formula; space group; theory; energy of mixing from K2Ag2ZrS4 and K2Au2ZrS4 in the C222 structure [meV/atom]
K2AgAuZrS4; C222; PET-OMat-S (machine-learned potential); 1.354